DFT results

According to WC, a (10-10)-oriented surface of AlNiY [#189] (12.1 Å film) has a workfunction of 2.47 eV.